Computed values

HSE06+D3(BJ) run on C10H4F3NO2S [P21/c, #14], pressure: 4 GPa finished: calculated band gap = 3.68 eV
rMS-RPBEl run on NiCs2Cl5 [P4/mmm, #123] (remark: doubtful: it includes the strain energy of another functional's geometry) finished: formation energy = -1.25 eV per atom
PET-MAD-S 1.6 (machine-learned potential) run on Zn2Hg4Se5Te [P3m1, #156] finished: formation energy = -0.40 eV per atom
HSE run on ilmenite SnCdO3 finished: calculated band gap = 2.83 eV; vs measured: band gap = 3.07 eV (ilmenite)
r²SCAN run on AlGaInSb3 [P1, #1], ordered variant in Cm finished: calculated band gap = 0.00 eV
r²SCAN run on AgCo7 [Fm-3m, #225] finished: density = 9.257 g/cm³, mean distance to the nearest neighbour = 2.546 Å, lattice constant a = 7.201 Å, mean distance from the Co site to its 12 nearest neighbours = 2.546 Å
vdW-DF-cx run on Al5Cu2Ti [I4/mmm, #139] finished: volume = 14.3 Å³ per atom
MACE-MPA-0 (machine-learned potential) run on In2CuAgNi2 [P3m1, #156] finished: bulk modulus = 111 GPa
HSEsol run on ordered Ga0.75Al0.25Se0.5S0.5 [P3m1, #156] finished: electron effective mass = 0.51 electron masses
SevenNet-l3i5 (machine-learned potential) run on TiTaC [R3m, #160] finished: lowest optical phonon at the zone centre (negative if imaginary) = 118.3 cm⁻¹
LDA run on ordered CaIn0.5Ga0.5N [P4mm, #99] finished: volume = 16.1 Å³ per atom
mTASK run on Ba2GaVO6 [Fm-3m], on the lattice of Ba2GaNbO6 finished: calculated band gap = 2.26 eV
PBEsol+SOC run on SnU [I41/amd, #141] finished: magnetic moment = 1.11 μB per atom
BEEF-vdW run on Rh4La3Ge4 [Immm, #71] finished: volume = 21.0 Å³ per atom
MACE-MPA-0+D3(BJ) (machine-learned potential) run on ordered Mg0.25Hg0.25Cd0.5Te [R3m, #160] finished: bulk modulus = 38 GPa
r²SCAN+D3(BJ) run on BAsH5Br [Cmc21, #36] finished: volume = 14.6 Å³ per atom